Computed values

- tetragonal Co4Ge2La3ScSi2 (I4mm): r²SCAN (remark: doubtful: the cell and its end members may not have kept one structure) formation energy referenced to the P4mm phases of La2Co2GeSi and Sc2Co2GeSi 41.77 meV atom⁻¹